{"formula": "tetragonal PbTiO3", "sg": "P4mm", "case": "Ru substituting for Ti, 1 in 8", "xc": "DFT-PBEsol", "remark": "doubtful", "computed largest spacing between adjacent energy levels near the Fermi level [eV]": 0.759}
{"formula": "Ga6PNAs3Sb", "sg": "Pm, no. 6", "xc": "AM05", "ΔH_f [eV per atom]": -0.24}
{"formula": "NaLi4NBr2", "sg": "R-3m", "case": "neutral Li vacancy (6-fold site), 32-atom cell, from the pure elements", "xc": "SCAN", "remark": "doubtful: it includes the strain energy of another functional's geometry", "formation enthalpy [eV]": 1.40}
{"formula": "La2Zn4Ge2CN", "sg": "C2/m", "xc": "PET-OMAD-S (machine-learned potential)", "shear modulus (VRH average) [GPa]": 38.98, "polycrystalline Young's modulus (Hill) [GPa]": 102.6, "maximum phonon frequency at Γ (simulation cell) [cm-1]": 690.4, "mixing energy relative to LaZn2GeN and LaZn2GeC in the Cmcm structure [meV per atom]": -14.45, "Poisson's ratio (Voigt–Reuss–Hill average)": 0.316, "polycrystalline P-wave velocity [km s⁻¹]": 4.549}